According to PBEsol on HSE06 geometries, substitutional silicon on the aluminum site complexed with substitutional zinc on the aluminum site in wurtzite AlN (space group P6<sub>3</sub>mc, No. 186) (charge +1, spin 1/2, about C1 symmetry, nucleus: N with 3 Al at 1.84 to 1.89 Å and 1 Zn at 1.95 Å, 3.28 Å from the atom with the most spin) has an a<sub>iso</sub>(¹⁴N) of 1.46 MHz, a ¹⁴N anisotropic hyperfine constant b (A∥ = a + 2b) of 3.31 MHz, a ¹⁴N nuclear quadrupole coupling constant of 0.94 MHz and a Voronoi atomic spin population ρ of 0.065 electrons.
At the r2SCAN on HSE06 geometries level, substitutional magnesium on the boron site complexed with the hydrogen interstitial in cubic BN (charge +1, spin 1/2, about Cs symmetry, nucleus: N with 3 B at 1.52 Å and 1 Mg at 1.86 Å, with the most spin) (remark: probably depends on the cell's size; in a test radical the isotropic part was over 25% off the all-electron value) shows an a<sub>iso</sub>(¹⁴N) of 14.4 MHz and a ¹⁴N anisotropic hyperfine constant b (A∥ = a + 2b) of 12.8 MHz.
At the r2SCAN on HSE06 geometries level, substitutional boron on the gallium site complexed with substitutional manganese on the gallium site in wurtzite GaN (charge 0, spin 2, about C1 symmetry, nucleus: N with 3 Ga at 1.92 to 1.94 Å and 1 Mn at 2.00 Å, 2.0 Å from the atom with the most spin) (remark: in a test radical the isotropic part was over 25% off the all-electron value) shows an a<sub>iso</sub>(¹⁴N) of 3.67 MHz and a ¹⁴N anisotropic hyperfine constant b (A∥ = a + 2b) of -0.66 MHz.
At the DD-PBE0 on HSE06 geometries level, substitutional technetium on the silicon site in β-Si<sub>3</sub>N<sub>4</sub> (charge -2, spin 1/2, about C1 symmetry, nucleus: N with 2 Si at 1.64 Å and 1 Tc at 2.05 Å, 2.05 Å from the atom with the most spin) shows an a<sub>iso</sub>(¹⁴N) of 0.02 MHz, a ¹⁴N anisotropic hyperfine constant b (A∥ = a + 2b) of 2.37 MHz and a Voronoi atomic spin population ρ of 0.050 electrons.
At the r2SCAN on HSE06 geometries level, substitutional boron on the silicon site complexed with substitutional phosphorus on the silicon site in sinoite (Si<sub>2</sub>N<sub>2</sub>O) (charge -1, spin 1/2, about C1 symmetry, nucleus: N with 3 Si at 1.71 to 1.75 Å, 3.03 Å from the atom with the most spin) (remark: this charge is never the stable one; in a test radical the isotropic part was over 25% off the all-electron value) shows an a<sub>iso</sub>(¹⁴N) of 19.0 MHz and a ¹⁴N anisotropic hyperfine constant b (A∥ = a + 2b) of 1.57 MHz.